First-principles data

- PdPtTeSe (P4_22_12), temperature: 300: Boltzmann equation in PET-MAD, on a structure that the potential relaxed and DFT didn't mean lattice thermal conductivity at 300 K by the Boltzmann equation in a learned potential 2.62 W/(m K), mean lattice thermal conductivity with one isotope of each element at 300 K by the Boltzmann equation in a learned potential 2.65 W/(m K), mean width of the phonons, as a share of their frequency, at 300 K by the Boltzmann equation in a learned potential 0.84 %, share of the lattice thermal conductivity that is tunnelling between modes at 300 K by the Boltzmann equation in a learned potential 9.25 %, share of the heat-carrying phonons' scattering that is by four-phonon collisions at 300 K by the Boltzmann equation in a learned potential 9.5 %, free path beyond which half of the heat is carried at 300 K by the Boltzmann equation in a learned potential 68.3 nm
- NaInSb4 (100) (F222): r2SCAN+rVV10 ionization energy 3.57 eV
- half-Heusler MnCoSb (F-43m): DFT-r2SCAN volume 16.6 Å³/atom
- Ir2Si (Fm-3m): DFT-r2SCAN root-mean-square Fermi velocity 7.74 10⁵ m/s